Simulation summary

GaInSbAs in P1 by TASK -> theoretical band gap 0.23 eV
PtTe5 in P2/m, (100) surface, 20.4 Å film by HISS -> theoretical band gap 0.00 eV